Calculated properties

HSE06 on r2SCAN geometries run on amorphous InGaZnO4 of low density (4.75 g/cm³), O atom (bonded to 2 In and 1 Zn; 3.00 Å from the defect) at an O vacancy holding one H (charge -1; as H on metal; the missing O was bonded to 2 In and 1 Ga; nearest metals Ga at 1.7 Å, In at 1.9 Å, Ga at 3.3 Å, Zn at 3.6 Å and In at 3.7 Å) (remark: such values missed their lab check; a learned potential made the glass; it may ionize in a larger cell; metals trap two of the electrons, and in HSE06 such forms are almost never as stable as charge +1) finished: nuclear quadrupole coupling constant C_Q of ¹⁷O = 5.79 MHz
HSE06 on r2SCAN geometries run on amorphous ternary oxide containing indium and zinc in a mole ratio of 1 to 3, O atom (bonded to 4 Zn; 3.13 Å from the defect) at interstitial H (charge -1; as a hydroxyl; nearest metals Zn at 2.2 Å, Zn at 2.4 Å, Zn at 2.4 Å, In at 2.6 Å and Zn at 2.7 Å) (remark: such values missed their lab check; a learned potential made the glass; it may ionize in a larger cell; metals trap two of the electrons, and in HSE06 such forms are almost never as stable as charge +1; includes a lasting rearrangement of the glass) finished: nuclear quadrupole coupling constant C_Q of ¹⁷O = -2.56 MHz
DFT-r2SCAN run on non-crystalline In–Ga–Zn oxide with [In]:[Ga]:[Zn] = 1:1:2, O atom (bonded to 1 In, 1 Ga and 2 Zn at 1.89 to 2.49 Å), undefected host, quenched structure no. 2 (remark: such values missed their lab check; a learned potential made the glass) finished: nuclear quadrupole coupling constant C_Q of ¹⁷O = 4.15 MHz, quadrupolar asymmetry parameter ηQ = 0.33
HSE06 on r2SCAN geometries run on amorphous Ga2O3, O atom (bonded to 3 Ga at 1.83 to 2.01 Å), undefected host, quenched structure no. 4 (remark: such values missed their lab check; a learned potential made the glass) finished: nuclear quadrupole coupling constant C_Q of ¹⁷O = 6.39 MHz
HSE06 on r2SCAN geometries run on non-crystalline In–Ga–Zn oxide with [In]:[Ga]:[Zn] = 2:1:1, O atom (bonded to 3 In at 2.02 to 2.16 Å), undefected host, quenched structure no. 7 (remark: such values missed their lab check; a learned potential made the glass; the sign means little, as η is near 1) finished: nuclear quadrupole coupling constant C_Q of ¹⁷O = -4.61 MHz
DFT-r2SCAN run on non-crystalline In–Ga–Zn oxide with [In]:[Ga]:[Zn] = 2:2:1, O atom (bonded to 3 In; 2.03 Å from the defect) at interstitial H (charge +1; as a hydroxyl; nearest metals Zn at 2.4 Å, Zn at 2.6 Å, In at 2.7 Å, In at 2.7 Å and In at 2.8 Å) (remark: such values missed their lab check; a learned potential made the glass) finished: nuclear quadrupole coupling constant C_Q of ¹⁷O = 3.14 MHz, quadrupolar asymmetry parameter ηQ = 0.57
HSE06 on r2SCAN geometries run on amorphous In-Ga-Zn oxide (In:Ga:Zn = 5:1:3), O atom (bonded to 2 In and 1 Zn; 1.71 Å from the defect) at interstitial H (charge +1; as a hydroxyl; nearest metals Zn at 2.4 Å, In at 2.6 Å, Ga at 2.6 Å, In at 2.8 Å and In at 3.1 Å) (remark: such values missed their lab check; a learned potential made the glass; the sign means little, as η is near 1) finished: nuclear quadrupole coupling constant C_Q of ¹⁷O = 4.69 MHz
LAK on r2SCAN geometries run on non-crystalline In–Ga–Zn oxide with [In]:[Ga]:[Zn] = 10:1:1, O atom (bonded to 4 In; 3.85 Å from the defect) at an O vacancy holding two H (charge +2; as one H on metal and a hydroxyl; the missing O was bonded to 3 In; nearest metals In at 1.8 Å, In at 2.3 Å, In at 2.3 Å, In at 3.2 Å and In at 3.6 Å) (remark: such values missed their lab check; a learned potential made the glass) finished: nuclear quadrupole coupling constant C_Q of ¹⁷O = 2.21 MHz
DFT-r2SCAN run on non-crystalline In–Ga–Zn oxide with [In]:[Ga]:[Zn] = 4:2:3, O atom (bonded to 3 In and 1 Zn; 3.58 Å from the defect) at interstitial H (charge -1; as a hydroxyl; nearest metals In at 2.6 Å, In at 2.8 Å, Zn at 2.8 Å, In at 2.9 Å and Zn at 3.0 Å) (remark: such values missed their lab check; a learned potential made the glass; it may ionize in a larger cell; metals trap two of the electrons, and in HSE06 such forms are almost never as stable as charge +1) finished: nuclear quadrupole coupling constant C_Q of ¹⁷O = 0.97 MHz, quadrupolar asymmetry parameter ηQ = 0.69
DFT-r2SCAN run on non-crystalline In–Ga–Zn oxide with [In]:[Ga]:[Zn] = 1:2:1, O atom (bonded to 1 In and 2 Ga; 3.59 Å from the defect) at an O vacancy (charge +2; the missing O was bonded to 1 In and 2 Ga; nearest metals Ga at 2.0 Å, In at 2.4 Å, Ga at 2.6 Å, Zn at 2.6 Å and In at 3.2 Å) (remark: such values missed their lab check; a learned potential made the glass; includes a lasting rearrangement of the glass) finished: nuclear quadrupole coupling constant C_Q of ¹⁷O = 5.22 MHz, quadrupolar asymmetry parameter ηQ = 0.31
LAK on r2SCAN geometries run on amorphous In-Ga-Zn oxide (In:Ga:Zn = 3:1:2), O atom (bonded to 2 In, 1 Ga and 1 Zn at 1.91 to 2.28 Å), defect-free, quenched sample 3 (remark: such values missed their lab check; a learned potential made the glass) finished: nuclear quadrupole coupling constant C_Q of ¹⁷O = -1.31 MHz
DFT-r2SCAN run on amorphous In-Ga-Zn oxide (In:Ga:Zn = 5:1:6), O atom (bonded to 1 In, 1 Ga and 1 Zn; 3.93 Å from the defect) at an O vacancy (charge +2; the missing O was bonded to 4 In; nearest metals In at 1.7 Å, In at 2.1 Å, In at 2.3 Å, In at 2.5 Å and Zn at 3.2 Å) (remark: such values missed their lab check; a learned potential made the glass; includes a lasting rearrangement of the glass) finished: nuclear quadrupole coupling constant C_Q of ¹⁷O = 4.21 MHz, quadrupolar asymmetry parameter ηQ = 0.78
HSE06 on r2SCAN geometries run on amorphous ternary oxide containing gallium and zinc in a mole ratio of 5 to 1, O atom (bonded to 3 Ga and 1 Zn at 1.83 to 2.24 Å), undefected host, quenched structure no. 1 (remark: such values missed their lab check; a learned potential made the glass; the sign means little, as η is near 1) finished: nuclear quadrupole coupling constant C_Q of ¹⁷O = -4.20 MHz
LAK on r2SCAN geometries run on non-crystalline In–Ga–Zn oxide with [In]:[Ga]:[Zn] = 1:1:4, O atom (bonded to 2 In and 2 Zn; 1.88 Å from the defect) at interstitial H (charge +1; as a hydroxyl; nearest metals Zn at 2.4 Å, Ga at 2.5 Å, Zn at 2.7 Å, Zn at 2.7 Å and Zn at 2.7 Å) (remark: such values missed their lab check; a learned potential made the glass; includes a lasting rearrangement of the glass) finished: nuclear quadrupole coupling constant C_Q of ¹⁷O = 2.93 MHz
LAK on r2SCAN geometries run on amorphous ternary oxide containing gallium and zinc in a mole ratio of 2 to 1, O atom (bonded to 2 Ga and 1 Zn; 2.86 Å from the defect) at interstitial H (charge -1; as H on metal; nearest metals Ga at 1.6 Å, Ga at 1.9 Å, Ga at 2.6 Å, Zn at 2.7 Å and Zn at 3.2 Å) (remark: such values missed their lab check; a learned potential made the glass; usually not the lowest form at this charge) finished: nuclear quadrupole coupling constant C_Q of ¹⁷O = 2.91 MHz